Simulation summary

Calculations on Sc4Nb4SnGe3 [I4mm] with rev-vdW-DF2 (remark: doubtful: it includes the strain energy of another functional's geometry) yield an energy of mixing from ScNbGe and ScNbSn in the P4/nmm structure of 16.56 meV/atom.
With HSE, we obtain for Sc$_2$Nb$_2$SnGe [Imma] (remark: doubtful: the cell and its end members may not have kept one structure) an energy of mixing from ScNbGe and ScNbSn in the P4/nmm structure of 23.44 meV/atom.